Simulation summary

With HSE06 hybrid DFT, we obtain for W on In's site next to a vacancy of In in InGaZnO4 (P2/m) (with its cations ordered, in its lowest form at each charge) (remark: the supercell may bias an open shell's anisotropy; not checked against measurements) a change in formation energy at a hydrostatic volume change of -1.5% (charge +1, Fermi level at the valence band top) of 38 meV, a change in formation energy at a hydrostatic volume change of +1.5% (charge +1, Fermi level at the valence band top) of -57 meV, a change in formation energy at -2% biaxial strain in the (001) plane (charge +1, Fermi level at the valence band top) of -511 meV, a change in formation energy at +2% biaxial strain in the (001) plane (charge +1, Fermi level at the valence band top) of 390 meV, a change in formation energy at -1% strain under uniaxial stress along [100] (charge +1, Fermi level at the valence band top) of -70 meV and a change in formation energy at +1% strain under uniaxial stress along [100] (charge +1, Fermi level at the valence band top) of 60 meV.
With HSE06 hybrid DFT, we obtain for Zr on Si's site in α-quartz SiO2 (P3221) (in its lowest form at each charge) (remark: not checked against measurements) a change in formation energy at a hydrostatic volume change of -1.5% (charge 0) of 73 meV, a change in formation energy at a hydrostatic volume change of +1.5% (charge 0) of -69 meV, a change in formation energy at -2% biaxial strain in the (001) plane (charge 0) of 183 meV, a change in formation energy at +2% biaxial strain in the (001) plane (charge 0) of -167 meV, a change in formation energy at -1% strain under uniaxial stress along [100] in the most favourable orientation (charge 0) of -13 meV and a change in formation energy at +1% strain under uniaxial stress along [100] in the most favourable orientation (charge 0) of -72 meV.
With HSE06 hybrid DFT, we obtain for the point defect V_O in MgO (most stable geometry for each charge state) (remark: not checked against measurements) a change in formation energy at a hydrostatic volume change of -1.5% (charge 0) of 32 meV, a change in formation energy at a hydrostatic volume change of +1.5% (charge 0) of -36 meV, a change in formation energy at -2% biaxial strain in the (001) plane (charge 0) of 44 meV, a change in formation energy at +2% biaxial strain in the (001) plane (charge 0) of -80 meV, a change in formation energy at -1% strain under uniaxial stress along [110] (charge 0) of 13 meV and a change in formation energy at +1% strain under uniaxial stress along [110] (charge 0) of -16 meV.
With HSE06 hybrid DFT, we obtain for the point defect Si_N in β-Si₃N₄ (P6₃/m) (most stable geometry for each charge state) (remark: the supercell may bias an open shell's anisotropy; not checked against measurements) a change in formation energy at a hydrostatic volume change of -1.5% (charge +2, Fermi level at the valence band top) of 354 meV, a change in formation energy at a hydrostatic volume change of +1.5% (charge +2, Fermi level at the valence band top) of -352 meV, a change in formation energy at -2% biaxial strain in the (001) plane (charge +2, Fermi level at the valence band top) of 1213 meV, a change in formation energy at +2% biaxial strain in the (001) plane (charge +2, Fermi level at the valence band top) of -1296 meV, a change in formation energy at -1% strain under uniaxial stress along [100] in the most favourable orientation (charge +2, Fermi level at the valence band top) of 132 meV and a change in formation energy at +1% strain under uniaxial stress along [100] in the most favourable orientation (charge +2, Fermi level at the valence band top) of -232 meV.
With HSE06 hybrid DFT, we obtain for the B_Al–Ge_Al complex in AlN (most stable geometry for each charge state) (remark: not checked against measurements) a change in formation energy at a hydrostatic volume change of -1.5% (charge -1, Fermi level at the valence band top) of 59 meV, a change in formation energy at a hydrostatic volume change of +1.5% (charge -1, Fermi level at the valence band top) of -69 meV, a change in formation energy at -2% biaxial strain in the (001) plane (charge -1, Fermi level at the valence band top) of 141 meV, a change in formation energy at +2% biaxial strain in the (001) plane (charge -1, Fermi level at the valence band top) of -342 meV, a change in formation energy at -1% strain under uniaxial stress along [100] in the most favourable orientation (charge -1, Fermi level at the valence band top) of -80 meV and a change in formation energy at +1% strain under uniaxial stress along [100] in the most favourable orientation (charge -1, Fermi level at the valence band top) of -116 meV.
With HSE06 hybrid DFT, we obtain for B on Si's site next to a vacancy of C in 4H-SiC (P63mc) (in its lowest form at each charge) (remark: not checked against measurements) a change in formation energy at a hydrostatic volume change of -1.5% (charge 0) of -151 meV, a change in formation energy at a hydrostatic volume change of +1.5% (charge 0) of 135 meV, a change in formation energy at -2% biaxial strain in the (001) plane (charge 0) of -566 meV, a change in formation energy at +2% biaxial strain in the (001) plane (charge 0) of 384 meV, a change in formation energy at -1% strain under uniaxial stress along [100] in the most favourable orientation (charge 0) of -222 meV and a change in formation energy at +1% strain under uniaxial stress along [100] in the most favourable orientation (charge 0) of 24 meV.
Calculations on the point defect Moᵢ in GaN (most stable geometry for each charge state) with HSE06 hybrid DFT (remark: not checked against measurements) yield a change in formation energy at a hydrostatic volume change of -1.5% (charge +3, Fermi level at the valence band top) of 351 meV, a change in formation energy at a hydrostatic volume change of +1.5% (charge +3, Fermi level at the valence band top) of -338 meV, a change in formation energy at -2% biaxial strain in the (001) plane (charge +3, Fermi level at the valence band top) of 998 meV, a change in formation energy at +2% biaxial strain in the (001) plane (charge +3, Fermi level at the valence band top) of -532 meV, a change in formation energy at -1% strain under uniaxial stress along [100] in the most favourable orientation (charge +3, Fermi level at the valence band top) of 272 meV and a change in formation energy at +1% strain under uniaxial stress along [100] in the most favourable orientation (charge +3, Fermi level at the valence band top) of -65 meV.
Calculations on the point defect Hf_Al in theta-Al₂O₃ (most stable geometry for each charge state) with HSE06 hybrid DFT (remark: not checked against measurements) yield a change in formation energy at a hydrostatic volume change of -1.5% (charge +1, Fermi level at the valence band top) of 213 meV, a change in formation energy at a hydrostatic volume change of +1.5% (charge +1, Fermi level at the valence band top) of -208 meV, a change in formation energy at -2% biaxial strain in the (001) plane (charge +1, Fermi level at the valence band top) of 435 meV, a change in formation energy at +2% biaxial strain in the (001) plane (charge +1, Fermi level at the valence band top) of -442 meV, a change in formation energy at -1% strain under uniaxial stress along [100] (charge +1, Fermi level at the valence band top) of 49 meV and a change in formation energy at +1% strain under uniaxial stress along [100] (charge +1, Fermi level at the valence band top) of -51 meV.
Calculations on the point defect Mn_Si in Si (most stable geometry for each charge state) with HSE06 hybrid DFT yield a change in formation energy at a hydrostatic volume change of -1.5% (charge -2, Fermi level at the valence band top) of 63 meV, a change in formation energy at a hydrostatic volume change of +1.5% (charge -2, Fermi level at the valence band top) of -66 meV, a change in formation energy at -1% strain under uniaxial stress along [110] in the most favourable orientation (charge -2, Fermi level at the valence band top) of -126 meV and a change in formation energy at +1% strain under uniaxial stress along [110] in the most favourable orientation (charge -2, Fermi level at the valence band top) of -108 meV.
Calculations on the point defect W_Hf in monoclinic ordered Hf₀.₅Zr₀.₅O₂ (Pc) (alloy with ordered site occupancies, energetically preferred defect structure taken separately for each charge) with HSE06 hybrid DFT (remark: the supercell may bias an open shell's anisotropy; not checked against measurements) yield a change in formation energy at a hydrostatic volume change of -1.5% (charge +1, Fermi level at the valence band top) of -96 meV, a change in formation energy at a hydrostatic volume change of +1.5% (charge +1, Fermi level at the valence band top) of 83 meV, a change in formation energy at -2% biaxial strain in the (001) plane (charge +1, Fermi level at the valence band top) of -184 meV, a change in formation energy at -1% strain under uniaxial stress along [100] (charge +1, Fermi level at the valence band top) of -4 meV and a change in formation energy at +1% strain under uniaxial stress along [100] (charge +1, Fermi level at the valence band top) of -1 meV.
Calculations on the point defect Ge_Zn in zinc-blende ZnS (most stable geometry for each charge state) with HSE06 hybrid DFT (remark: not checked against measurements) yield a change in formation energy at a hydrostatic volume change of -1.5% (charge 0) of 102 meV, a change in formation energy at a hydrostatic volume change of +1.5% (charge 0) of -99 meV, a change in formation energy at -2% biaxial strain in the (001) plane (charge 0) of 101 meV, a change in formation energy at +2% biaxial strain in the (001) plane (charge 0) of -119 meV, a change in formation energy at -1% strain under uniaxial stress along [110] (charge 0) of 22 meV and a change in formation energy at +1% strain under uniaxial stress along [110] (charge 0) of -36 meV.
With HSE06 hybrid DFT, we obtain for the Fᵢ–Hᵢ complex in zinc-blende Si₀.₅Ge₀.₅ (alloy with ordered site occupancies, energetically preferred defect structure taken separately for each charge) (remark: not checked against measurements) a change in formation energy at a hydrostatic volume change of -1.5% (charge 0) of 141 meV, a change in formation energy at a hydrostatic volume change of +1.5% (charge 0) of -136 meV, a change in formation energy at -2% biaxial strain in the (001) plane in the most favourable orientation (charge 0) of 246 meV, a change in formation energy at +2% biaxial strain in the (001) plane in the most favourable orientation (charge 0) of -231 meV, a change in formation energy at -1% strain under uniaxial stress along [110] in the most favourable orientation (charge 0) of 47 meV and a change in formation energy at +1% strain under uniaxial stress along [110] in the most favourable orientation (charge 0) of -68 meV.
Calculations on the C_As–Hᵢ complex in AlAs (most stable geometry for each charge state) with HSE06 hybrid DFT (remark: not checked against measurements) yield a change in formation energy at a hydrostatic volume change of -1.5% (charge 0) of -100 meV, a change in formation energy at a hydrostatic volume change of +1.5% (charge 0) of 93 meV, a change in formation energy at -2% biaxial strain in the (001) plane in the most favourable orientation (charge 0) of -153 meV, a change in formation energy at +2% biaxial strain in the (001) plane in the most favourable orientation (charge 0) of 119 meV, a change in formation energy at -1% strain under uniaxial stress along [110] in the most favourable orientation (charge 0) of -58 meV and a change in formation energy at +1% strain under uniaxial stress along [110] in the most favourable orientation (charge 0) of 4 meV.
With HSE06 hybrid DFT, we obtain for Mn on Y's site in cubic Y2O3 (in its lowest form at each charge) (remark: the supercell may bias an open shell's anisotropy; not checked against measurements) a change in formation energy at a hydrostatic volume change of -1.5% (charge +1, Fermi level at the valence band top) of -256 meV, a change in formation energy at a hydrostatic volume change of +1.5% (charge +1, Fermi level at the valence band top) of 241 meV, a change in formation energy at -2% biaxial strain in the (001) plane in the most favourable orientation (charge +1, Fermi level at the valence band top) of -317 meV, a change in formation energy at +2% biaxial strain in the (001) plane in the most favourable orientation (charge +1, Fermi level at the valence band top) of 381 meV, a change in formation energy at -1% strain under uniaxial stress along [110] in the most favourable orientation (charge +1, Fermi level at the valence band top) of -79 meV and a change in formation energy at +1% strain under uniaxial stress along [110] in the most favourable orientation (charge +1, Fermi level at the valence band top) of 58 meV.
Calculations on Ni on Mo's site in Mo (Im-3m) with DFT (PBEsol) (remark: this method missed its lab check) yield a change in formation energy at a hydrostatic volume change of -1.5% of -111 meV, a change in formation energy at a hydrostatic volume change of +1.5% of 103 meV, a change in formation energy at -2% biaxial strain in the (110) plane of -182 meV, a change in formation energy at +2% biaxial strain in the (110) plane of 129 meV, a change in formation energy at -1% strain under uniaxial stress along [100] of -42 meV and a change in formation energy at +1% strain under uniaxial stress along [100] of 27 meV.
With DFT (PBEsol), we obtain for the point defect Zn_Al in L12 Al₃Sc (Pm3̄m) (remark: not checked against measurements) a change in formation energy at a hydrostatic volume change of -1.5% of -13 meV, a change in formation energy at a hydrostatic volume change of +1.5% of 13 meV, a change in formation energy at -2% biaxial strain in the (001) plane in the most favourable orientation of -35 meV, a change in formation energy at +2% biaxial strain in the (001) plane in the most favourable orientation of 18 meV, a change in formation energy at -1% strain under uniaxial stress along [100] in the most favourable orientation of -10 meV and a change in formation energy at +1% strain under uniaxial stress along [100] in the most favourable orientation of 4 meV.
With HSE06 hybrid DFT, we obtain for interstitial N in C (Fd-3m) (in its lowest form at each charge) a change in formation energy at a hydrostatic volume change of -1.5% (charge 0) of 432 meV, a change in formation energy at a hydrostatic volume change of +1.5% (charge 0) of -421 meV, a change in formation energy at -2% biaxial strain in the (001) plane in the most favourable orientation (charge 0) of 233 meV, a change in formation energy at +2% biaxial strain in the (001) plane in the most favourable orientation (charge 0) of -1359 meV, a change in formation energy at -1% strain under uniaxial stress along [110] in the most favourable orientation (charge 0) of 45 meV and a change in formation energy at +1% strain under uniaxial stress along [110] in the most favourable orientation (charge 0) of -343 meV.
With DFT (PBEsol), we obtain for Re on Ru's site in hcp Ru (P63/mmc) (remark: this method missed its lab check) a change in formation energy at a hydrostatic volume change of -1.5% of 39 meV, a change in formation energy at a hydrostatic volume change of +1.5% of -36 meV, a change in formation energy at -2% biaxial strain in the (001) plane of 78 meV, a change in formation energy at +2% biaxial strain in the (001) plane of -56 meV, a change in formation energy at -1% strain under uniaxial stress along [100] of 13 meV and a change in formation energy at +1% strain under uniaxial stress along [100] of -11 meV.
With HSE06 hybrid DFT, we obtain for the point defect V_O in sinoite (Si₂N₂O) (most stable geometry for each charge state) (remark: the supercell may bias an open shell's anisotropy; not checked against measurements) a change in formation energy at a hydrostatic volume change of -1.5% (charge -1, Fermi level at the valence band top) of -70 meV, a change in formation energy at a hydrostatic volume change of +1.5% (charge -1, Fermi level at the valence band top) of 77 meV, a change in formation energy at -2% biaxial strain in the (001) plane (charge -1, Fermi level at the valence band top) of -288 meV, a change in formation energy at -1% strain under uniaxial stress along [100] (charge -1, Fermi level at the valence band top) of -141 meV and a change in formation energy at +1% strain under uniaxial stress along [100] (charge -1, Fermi level at the valence band top) of 115 meV.
Calculations on the point defect As_Zn in ZnO (most stable geometry for each charge state) with HSE06 hybrid DFT (remark: not checked against measurements) yield a change in formation energy at a hydrostatic volume change of -1.5% (charge +1, Fermi level at the valence band top) of 101 meV, a change in formation energy at a hydrostatic volume change of +1.5% (charge +1, Fermi level at the valence band top) of -105 meV, a change in formation energy at -2% biaxial strain in the (001) plane (charge +1, Fermi level at the valence band top) of -2 meV, a change in formation energy at +2% biaxial strain in the (001) plane (charge +1, Fermi level at the valence band top) of -15 meV, a change in formation energy at -1% strain under uniaxial stress along [100] (charge +1, Fermi level at the valence band top) of 18 meV and a change in formation energy at +1% strain under uniaxial stress along [100] (charge +1, Fermi level at the valence band top) of 14 meV.
Calculations on the point defect Cr_In in bixbyite In₂O₃ (most stable geometry for each charge state) with HSE06 hybrid DFT (remark: the supercell may bias an open shell's anisotropy; not checked against measurements) yield a change in formation energy at a hydrostatic volume change of -1.5% (charge +1, Fermi level at the valence band top) of -168 meV, a change in formation energy at a hydrostatic volume change of +1.5% (charge +1, Fermi level at the valence band top) of 160 meV, a change in formation energy at -2% biaxial strain in the (001) plane in the most favourable orientation (charge +1, Fermi level at the valence band top) of -210 meV, a change in formation energy at +2% biaxial strain in the (001) plane in the most favourable orientation (charge +1, Fermi level at the valence band top) of 231 meV, a change in formation energy at -1% strain under uniaxial stress along [110] in the most favourable orientation (charge +1, Fermi level at the valence band top) of -36 meV and a change in formation energy at +1% strain under uniaxial stress along [110] in the most favourable orientation (charge +1, Fermi level at the valence band top) of 33 meV.
Calculations on the Si_Hf–V_O complex in ferroelectric orthorhombic HfO₂ (most stable geometry for each charge state) with HSE06 hybrid DFT (remark: not checked against measurements) yield a change in formation energy at a hydrostatic volume change of -1.5% (charge +2, Fermi level at the valence band top) of -59 meV, a change in formation energy at a hydrostatic volume change of +1.5% (charge +2, Fermi level at the valence band top) of 18 meV, a change in formation energy at -2% biaxial strain in the (001) plane (charge +2, Fermi level at the valence band top) of -180 meV, a change in formation energy at +2% biaxial strain in the (001) plane (charge +2, Fermi level at the valence band top) of -105 meV, a change in formation energy at -1% strain under uniaxial stress along [100] (charge +2, Fermi level at the valence band top) of 25 meV and a change in formation energy at +1% strain under uniaxial stress along [100] (charge +2, Fermi level at the valence band top) of -54 meV.
Calculations on the point defect Au_Zr in monoclinic ZrO₂ (most stable geometry for each charge state) with HSE06 hybrid DFT (remark: not checked against measurements) yield a change in formation energy at a hydrostatic volume change of -1.5% (charge +1, Fermi level at the valence band top) of 0 meV, a change in formation energy at a hydrostatic volume change of +1.5% (charge +1, Fermi level at the valence band top) of -12 meV, a change in formation energy at -2% biaxial strain in the (001) plane (charge +1, Fermi level at the valence band top) of -295 meV, a change in formation energy at +2% biaxial strain in the (001) plane (charge +1, Fermi level at the valence band top) of 168 meV, a change in formation energy at -1% strain under uniaxial stress along [100] (charge +1, Fermi level at the valence band top) of -22 meV and a change in formation energy at +1% strain under uniaxial stress along [100] (charge +1, Fermi level at the valence band top) of 21 meV.
Calculations on the point defect S_Ti in C54-TiSi₂ with DFT (PBEsol) (remark: not checked against measurements) yield a change in formation energy at a hydrostatic volume change of -1.5% of 102 meV, a change in formation energy at a hydrostatic volume change of +1.5% of -106 meV, a change in formation energy at -2% biaxial strain in the (001) plane of 161 meV, a change in formation energy at +2% biaxial strain in the (001) plane of -232 meV, a change in formation energy at -1% strain under uniaxial stress along [100] of 26 meV and a change in formation energy at +1% strain under uniaxial stress along [100] of -38 meV.
With HSE06 hybrid DFT, we obtain for Cr on Ge's site in diamond-cubic Ge (Fd-3m) (in its lowest form at each charge) a change in formation energy at a hydrostatic volume change of -1.5% (charge 0) of 25 meV, a change in formation energy at a hydrostatic volume change of +1.5% (charge 0) of -26 meV, a change in formation energy at -2% biaxial strain in the (001) plane in the most favourable orientation (charge 0) of 16 meV, a change in formation energy at +2% biaxial strain in the (001) plane in the most favourable orientation (charge 0) of -70 meV, a change in formation energy at -1% strain under uniaxial stress along [110] in the most favourable orientation (charge 0) of 7 meV and a change in formation energy at +1% strain under uniaxial stress along [110] in the most favourable orientation (charge 0) of -14 meV.
Calculations on interstitial H next to interstitial H in α-quartz GeO2 (P3121) (in its lowest form at each charge) with HSE06 hybrid DFT (remark: not checked against measurements) yield a change in formation energy at a hydrostatic volume change of -1.5% (charge 0) of 56 meV, a change in formation energy at a hydrostatic volume change of +1.5% (charge 0) of -53 meV, a change in formation energy at -2% biaxial strain in the (001) plane (charge 0) of 136 meV, a change in formation energy at +2% biaxial strain in the (001) plane (charge 0) of -115 meV, a change in formation energy at -1% strain under uniaxial stress along [100] in the most favourable orientation (charge 0) of 16 meV and a change in formation energy at +1% strain under uniaxial stress along [100] in the most favourable orientation (charge 0) of -25 meV.
With HSE06 hybrid DFT, we obtain for the V_Al–V_O complex in rhombohedral perovskite LaAlO₃ (most stable geometry for each charge state) (remark: rough, as the host's stress is far from linear; not checked against measurements) a change in formation energy at a hydrostatic volume change of -1.5% (charge -1, Fermi level at the valence band top) of 65 meV, a change in formation energy at a hydrostatic volume change of +1.5% (charge -1, Fermi level at the valence band top) of -84 meV, a change in formation energy at +2% biaxial strain in the (001) plane (charge -1, Fermi level at the valence band top) of -368 meV, a change in formation energy at -1% strain under uniaxial stress along [100] in the most favourable orientation (charge -1, Fermi level at the valence band top) of -94 meV and a change in formation energy at +1% strain under uniaxial stress along [100] in the most favourable orientation (charge -1, Fermi level at the valence band top) of -84 meV.
With HSE06 hybrid DFT, we obtain for P on Ga's site in beta-Ga2O3 (C2/m) (in its lowest form at each charge) (remark: not checked against measurements) a change in formation energy at a hydrostatic volume change of -1.5% (charge +2, Fermi level at the valence band top) of -33 meV, a change in formation energy at a hydrostatic volume change of +1.5% (charge +2, Fermi level at the valence band top) of 24 meV, a change in formation energy at -2% biaxial strain in the (001) plane (charge +2, Fermi level at the valence band top) of -55 meV, a change in formation energy at +2% biaxial strain in the (001) plane (charge +2, Fermi level at the valence band top) of 200 meV, a change in formation energy at -1% strain under uniaxial stress along [100] (charge +2, Fermi level at the valence band top) of 20 meV and a change in formation energy at +1% strain under uniaxial stress along [100] (charge +2, Fermi level at the valence band top) of -26 meV.
With DFT (PBEsol), we obtain for the point defect Cr_Pt in Pt (remark: this method missed its lab check) a change in formation energy at a hydrostatic volume change of -1.5% of -76 meV, a change in formation energy at a hydrostatic volume change of +1.5% of 68 meV, a change in formation energy at -2% biaxial strain in the (111) plane of -57 meV, a change in formation energy at +2% biaxial strain in the (111) plane of 90 meV, a change in formation energy at -1% strain under uniaxial stress along [100] of -8 meV and a change in formation energy at +1% strain under uniaxial stress along [100] of 9 meV.
Calculations on Cu on Fe's site in bcc Fe (Im-3m) with RPBE (remark: this method missed its lab check) yield a change in formation energy at a hydrostatic volume change of -1.5% of 50 meV, a change in formation energy at a hydrostatic volume change of +1.5% of -61 meV, a change in formation energy at -2% biaxial strain in the (110) plane of 73 meV, a change in formation energy at +2% biaxial strain in the (110) plane of -97 meV, a change in formation energy at -1% strain under uniaxial stress along [100] of 8 meV and a change in formation energy at +1% strain under uniaxial stress along [100] of -14 meV.
With HSE06 hybrid DFT, we obtain for the point defect C_P in InP (most stable geometry for each charge state) a change in formation energy at a hydrostatic volume change of -1.5% (charge -1, Fermi level at the valence band top) of -149 meV, a change in formation energy at a hydrostatic volume change of +1.5% (charge -1, Fermi level at the valence band top) of 142 meV, a change in formation energy at -2% biaxial strain in the (001) plane (charge -1, Fermi level at the valence band top) of -259 meV, a change in formation energy at +2% biaxial strain in the (001) plane (charge -1, Fermi level at the valence band top) of 50 meV, a change in formation energy at -1% strain under uniaxial stress along [110] (charge -1, Fermi level at the valence band top) of -96 meV and a change in formation energy at +1% strain under uniaxial stress along [110] (charge -1, Fermi level at the valence band top) of 12 meV.
Calculations on the point defect V_Ta in theta-TaN (P6̄m2) with DFT (PBEsol) (remark: not checked against measurements) yield a change in formation energy at a hydrostatic volume change of -1.5% of -136 meV, a change in formation energy at a hydrostatic volume change of +1.5% of 116 meV, a change in formation energy at -2% biaxial strain in the (001) plane of -32 meV, a change in formation energy at +2% biaxial strain in the (001) plane of -117 meV, a change in formation energy at -1% strain under uniaxial stress along [100] of 0 meV and a change in formation energy at +1% strain under uniaxial stress along [100] of -16 meV.